When tetragonal Ti2Rh in I4/mmm is calculated with DFT (r2SCAN), the zz component of the Ti electric-field-gradient tensor in its principal axis system is 1.16 ×10²¹ V/m², the asymmetry parameter η of the Ti EFG tensor is 0.00, the size of the Ti NMR quadrupolar coupling CQ is 6.93 MHz, the highest Ti NQR frequency is 1.49 MHz, the zz component of the Rh electric-field-gradient tensor in its principal axis system is -1.25 ×10²¹ V/m² and the asymmetry parameter η of the Rh EFG tensor is 0.00.

We ran DFT (r2SCAN) on tetragonal Ba3In2O5Te in P4/mmm and found that its zz component of the In electric-field-gradient tensor in its principal axis system is 6.88 ×10²¹ V/m², its asymmetry parameter η of the In EFG tensor is 0.00, its size of the In NMR quadrupolar coupling CQ is 128 MHz, its highest In NQR frequency is 21.4 MHz, its zz component of the Te electric-field-gradient tensor in its principal axis system is 19.0 ×10²¹ V/m² and its asymmetry parameter η of the Te EFG tensor is 0.00.